DFT results

According to r²SCAN+rVV10, a Cl atom (in Cl4Mo; bonded to Mo, and to Pd of the surface; one of 4 alike) of the adsorbed product of the step MoCl5 → MoCl4* + Cl* on bare Pd(111) (coverage 0.95 per nm²) (remark: may be in another magnetic state; the product may have lower forms) has a bond length Cl-Mo of 2.43 Å, a bond length Cl-Pd (to the surface) of 2.64 Å and a height above the adsorbate-free surface's top heavy atom of 2.4 Å.
According to r²SCAN+rVV10, a Cl atom (in Cl2MoO; bonded to Mo) of the adsorbed product of the step MoO2Cl2 → MoOCl2* + O* on bare Ir(111) (coverage 0.98 per nm²) (remark: the product may have lower forms) has a bond length Cl-Mo of 2.26 Å and a height above the adsorbate-free surface's top heavy atom of 3.8 Å.
At the r²SCAN+rVV10 level, a Cl atom (in Cl3Mo; bonded to Mo; accepting an H bond from O; one of 3 alike) of the adsorbed product of the step O-H* + O-MoCl4* → (O)2MoCl3* + HCl (earlier: MoCl5 binds at O-H and loses Cl as HCl) on amorphous SiO2 surface at a coverage of 4.1 OH per nm² (coverage 0.69 per nm²) (remark: one small patch, and a learned potential made the glass; the surface is metastable, as it has a lower form; the product may have lower forms) shows a bond length Cl-Mo of 2.34 Å, a hydrogen-bond length from H to its acceptor (accepted from O) of 2.50 Å and a height above the adsorbate-free surface's top heavy atom of -0.3 Å.